DFT results

crystal, system, functional, remark, base-10 logarithm of the per-site reverse rate constant in s⁻¹ at 300 °C and unit coverages
"*HCOOH → *HCOO + *H on (CH3)3CN*-precovered Mo(321), 3.0 (CH3)3CN* nm⁻²", A = 1.67 nm², harmonic transition-state theory on optB88-vdW//rev-vdW-DF2, "the same calculation in rev-vdW-DF2 missed its lab check on clean surfaces' barriers; the layer rearranges into a higher form than its reference, and a lower one may exist; the layer has a lower arrangement that the search missed; counts from the reactant's rearranged layer; the search may have missed a lower arrangement of the layer", -7.4